Calculated properties

Task: estimate the rigid-ion Morse (force field) result for SnSiO4 in P2 (biaxially strained by +0.8% in the (100) plane).
Answer: E_strain 0.339 meV atom⁻¹ and half-trace of the in-plane stress tensor (compression negative) 0.472 GPa

Q: What does GGA-PBE give for GeSi3 in P2/m (+1% uniaxial deformation along [100])?
A: The a is 6.509 Å, the lattice parameter b is 3.903 Å, the lattice parameter c is 6.742 Å, the mass per unit volume is 3.042 g/cm^3, the average nearest-neighbor distance is 2.381 Å and the minimum first-shell distance around Si is 2.346 Å.

Task: estimate the GGA-PBEsol result for AlSi2O6 in C222 (biaxially strained by -1% in the (001) plane).
Answer: mean atomic volume 15.0 A^3/atom

Task: estimate the GGA-PBEsol result for B2 PdAl.
Answer: formation energy per atom -0.87 eV per atom
Measurements on PdAl (phase not stated) find a formation enthalpy of -185 kJ/mol.

Task: estimate the PET-OMAD-S (machine-learned potential) result for Zr2Ag in Cmmm.
Answer: energy per atom referenced to the I4/mmm atomic arrangement 108.0 meV atom⁻¹

Q: What does PW91 give for TiNbN2 in R-3m?
A: The mean atomic volume is 10.3 A^3/atom.

Q: What does DFT-LDA give for Cd4SeTe3 in Pmm2?
A: The Debye temperature (elastic) is 170.5 K.

Task: estimate the GGA-PBE result for gallium aluminum phosphide (GaAlP2) in Cm.
Answer: mean distance d_avg of the 4 nearest atoms from the P site 2.385 Å

Task: estimate the DFT-LDA result for NiMn intermetallic in R-3m (remark: doubtful).
Answer: electronic density of states near the Fermi level (within about 0.2 eV) 1.619 states/eV per atom and average v_F 2.877 10⁵ m/s

Q: What does PET-MAD-S 1.6 (machine-learned potential) give for GeSi2C2Sn in P3m1 (biaxially strained by +1.2% in the (0001) plane)?
A: The E_strain is 3.163 meV atom⁻¹ and the half-trace of the in-plane stress tensor (compression negative) is 2.686 GPa.

Q: What does GGA-PBEsol give for PbGeBr4 in C2/m (on the lattice of PbGeCl4) (remark: doubtful)?
A: The directionally averaged hole effective mass (harmonic mean) is 0.885 m₀.

Task: estimate the GGA-PBEsol result for BaGa2As2 in P21/c (-3% biaxial strain in the (010) plane).
Answer: maximum distance from As to its first-shell neighbors 2.565 Å and lattice strain Δd/d_0 of the (010) planes 2.576 %

Task: estimate the PBE+D3 result for silver tin fluoride (Ag2SnF6) in P-31m (remark: doubtful).
Answer: directionally averaged hole effective mass (harmonic mean) 3.592 m₀

Q: What does GGA-PBE give for barium copper arsenide (BaCu2As2) in I4/mmm?
A: The mean atomic volume is 21.0 A^3/atom.

Task: estimate the GGA-PBEsol result for GaAl2PAs2 in P3m1 (biaxially strained by -2.4% in the (0001) plane).
Answer: lattice strain Δd/d_0 of the (0001) planes 1.284 %

Task: estimate the GGA-PBE result for TbHf3FeZn11 intermetallic in P4mm.
Answer: a 4.090 Å and lattice parameter c 16.27 Å

Task: estimate the GGA-PBE result for lanthanum lutetium aluminum oxide (LaLuAl2O6) in P4/mmm (at p = 3 GPa).
Answer: volumetric change -1.459 %

Task: estimate the PET-MAD-S 1.6 (machine-learned potential) result for zirconium molybdenum nitride (ZrMoN2) in P-6m2.
Answer: K_0 247 GPa

Q: What does GGA-PBE give for Hf3ZrTi4Si8 in Pm (remark: doubtful: the average over energy may be far from the value at the Fermi level itself, and can even change the other way)?
A: The electronic density of states near the Fermi level (within about 0.4 eV) is 0.366 states/eV per atom.

Q: What does GGA-PBE give for Zn2SeTe in P3m1 (+3% uniaxial deformation along [0001])?
A: The E_strain is 5.903 meV atom⁻¹ and the uniaxial normal stress (compression negative) is 2.489 GPa.

Q: What does RPBE give for titanium platinum silicide (TiPtSi) in F-43m (+0.5% uniaxial deformation along [001])?
A: The mean atomic volume is 17.4 A^3/atom.

Task: estimate the PBE+U+D3 result for AgCu3OS in R3m.
Answer: Debye temperature (elastic) 147.4 K

Task: estimate the GGA-PBE result for Ge4S3Se5 in C2 (biaxially strained by +2% in the (001) plane).
Answer: mean atomic volume 29.1 A^3/atom

Q: What does HSE06@PBE give for cesium gold selenide (CsAuSe) in Cmcm (+1.2% uniaxial deformation along [100])?
A: The computed VBM–CBM gap is 2.57 eV.